Simulation summary

Crystal & Case & Method & Remark & Charge state stable throughout the band gap of amorphous Si3N4 [e] \\
\hline
N dangling bond (backed by two Si) near the interface of SiO2 on Si3N4 (model 2) & 2.7 Å into the amorphous Si3N4 from interface 2 & r2SCAN & one site in one model; shallow levels aren't counted; the defect moves or rebonds away from this site; probably a metastable form & -1 \\